First-principles data

Compound  System  Theory  Remark  E_ads per HF on the clean slab (negative if exothermic) [eV]
free-standing HfO₂ slab (parent phase: tetragonal P42/nmc, orientation: (112), cation layers: 8)  indexed with a = 3.6 Å, b = 3.6 Å, c = 5.2 Å, coverage of 3 HF per 36 Å² on each surface  r2SCAN+rVV10  not checked against measurements; the bare film is only metastable; it may have no barrier to the lower form; only metastable  -2.292